rutile SnO2 (P42/mnm), N on O's site next to Zn on Sn's site, in its lowest form at each charge | HSE06 (remark: the supercell may bias an open shell's anisotropy; not checked against measurements) | (+2/0) charge transition level above the VBM at -1.5% hydrostatic volume change 2.202 eV | (+2/0) charge transition level above the VBM at +1.5% hydrostatic volume change 2.255 eV | (+2/0) charge transition level above the VBM at -2% biaxial strain in the (001) plane 2.111 eV | (+2/0) charge transition level above the VBM at +2% biaxial strain in the (001) plane 2.366 eV | ε(+2/0) − E_VBM for the lowest-energy orientation under [100] uniaxial stress at -1% strain 2.204 eV | ε(+2/0) − E_VBM for the lowest-energy orientation under [100] uniaxial stress at +1% strain 2.231 eV
GaN (gallium nitride), complex formed by a beryllium substitutional on gallium and a fluorine substitutional on nitrogen, charge-state-specific ground-state geometry | HSE06 (remark: not checked against measurements) | (+1/-1) charge transition level above the VBM at -1.5% hydrostatic volume change 3.077 eV | (+1/-1) charge transition level above the VBM at +1.5% hydrostatic volume change 3.089 eV | (+1/-1) charge transition level above the VBM at -2% biaxial strain in the (001) plane 2.977 eV | ε(+1/-1) − E_VBM for the lowest-energy orientation under [100] uniaxial stress at -1% strain 2.982 eV | ε(+1/-1) − E_VBM for the lowest-energy orientation under [100] uniaxial stress at +1% strain 3.040 eV
zinc-blende ZnS (F-43m), complex formed by a sodium substitutional on zinc and a hydrogen interstitial, charge-state-specific ground-state geometry | HSE06 (remark: the pair may not be bound; not checked against measurements) | (0/-2) charge transition level above the VBM at -1.5% hydrostatic volume change 2.835 eV | (0/-2) charge transition level above the VBM at +1.5% hydrostatic volume change 2.834 eV | charge transition level ε(0/-2) relative to the VBM at -2% biaxial strain in the (001) plane, most favorable defect orientation 2.782 eV | charge transition level ε(0/-2) relative to the VBM at +2% biaxial strain in the (001) plane, most favorable defect orientation 2.744 eV | ε(0/-2) − E_VBM for the lowest-energy orientation under [110] uniaxial stress at -1% strain 2.799 eV | ε(0/-2) − E_VBM for the lowest-energy orientation under [110] uniaxial stress at +1% strain 2.814 eV
hexagonal La2O3 (P-3m1), Ge on La's site next to N on O's site, in its lowest form at each charge | HSE06 (remark: not checked against measurements) | (+2/0) charge transition level above the VBM at -1.5% hydrostatic volume change 2.038 eV | (+2/0) charge transition level above the VBM at +1.5% hydrostatic volume change 2.053 eV | (+2/0) charge transition level above the VBM at -2% biaxial strain in the (001) plane 1.967 eV | (+2/0) charge transition level above the VBM at +2% biaxial strain in the (001) plane 2.023 eV | ε(+2/0) − E_VBM for the lowest-energy orientation under [100] uniaxial stress at -1% strain 2.039 eV | ε(+2/0) − E_VBM for the lowest-energy orientation under [100] uniaxial stress at +1% strain 2.081 eV